Calculated properties

MnAu₃Al [P2₁/m] / r2SCAN / lattice parameter a: 4.758 Å / length of lattice vector b: 4.735 Å / c-axis lattice parameter: 7.633 Å / theoretical density: 13.64 g/cm^3 / mean distance to the closest neighbouring atom: 2.722 Å / angle β between the conventional lattice vectors a and c: 107.7 degrees
LaScAl₄ [Pmma] / r2SCAN / lattice parameter a: 5.488 Å / length of lattice vector b: 5.601 Å / c-axis lattice parameter: 7.878 Å / theoretical density: 4.002 g/cm^3 / mean distance to the closest neighbouring atom: 2.871 Å
ordered Ag₂Te₀.₅S₂.₅ [I4/m], at 5 GPa / r2SCAN / lattice parameter a: 8.369 Å / c-axis lattice parameter: 5.228 Å / theoretical density: 6.524 g/cm^3 / mean distance to the closest neighbouring atom: 2.587 Å / minimum first-shell distance around Ag: 2.582 Å / first-shell Ag bond distance (max.): 2.723 Å
WSe₂ [P-6m2], +3% biaxial strain in the (0001) plane / HSE06+D3 / lattice parameter a: 3.364 Å / c-axis lattice parameter: 20.08 Å / theoretical density: 8.650 g/cm^3 / mean distance to the closest neighbouring atom: 2.535 Å / minimum first-shell distance around W: 2.535 Å / first-shell W bond distance (max.): 2.535 Å; vs experiment: unstrained WSe2 (P63/mmc): density 9.32 g/cm³
Cu₉In₂Ge [P4/mmm], +1% biaxial strain in the (110) plane / r2SCAN / lattice parameter a: 3.774 Å / c-axis lattice parameter: 11.36 Å / theoretical density: 8.976 g/cm^3 / mean distance to the closest neighbouring atom: 2.612 Å / minimum first-shell distance around In: 2.644 Å / first-shell In bond distance (max.): 2.732 Å
InGa₃Al₂N₆ [C222], -1% biaxial strain in the (001) plane / r2SCAN / lattice parameter a: 4.493 Å / length of lattice vector b: 13.47 Å / c-axis lattice parameter: 4.586 Å / theoretical density: 5.528 g/cm^3 / mean distance to the closest neighbouring atom: 1.929 Å / minimum first-shell distance around N: 1.894 Å
Ti4Ru2Fe4Ir2Zn3Ga [Fmm2], at 4 GPa / r2SCAN / lattice parameter a: 8.425 Å / length of lattice vector b: 8.417 Å / c-axis lattice parameter: 11.95 Å / theoretical density: 9.932 g/cm^3 / mean distance to the closest neighbouring atom: 2.548 Å / minimum first-shell distance around Fe: 2.509 Å
Sc4RuCo [P4/mmm], +1.5% biaxial strain in the (001) plane / PBEsol / lattice parameter a: 3.196 Å / c-axis lattice parameter: 11.19 Å / theoretical density: 4.938 g/cm^3 / mean distance to the closest neighbouring atom: 2.705 Å / minimum first-shell distance around Ru: 2.720 Å / first-shell Ru bond distance (max.): 2.720 Å